Simulation summary

According to r2SCAN+rVV10, a (2 1 1)-oriented Os3Ge3As4 surface (Im-3m) has a surface formation energy of 1.0 J/m2.
At the r²SCAN level, a (0 0 1)-oriented RuInSi2P5 surface (P1) (remark: may be polar) shows a surface formation energy of 1.1 J/m2.
At the r2SCAN+rVV10 level, a (1 1 2)-oriented CuAu-ordered Ga2SbAs surface (P-4m2) shows a surface formation energy of 0.7 J/m2.
At the r²SCAN level, a (21-30)-oriented lithium nitride surface (P63/m) shows a surface formation energy of 0.6 J/m2.